When Zn₂Ti₃O₈ in C2/m is calculated with r2SCANh, the εs is 55.0.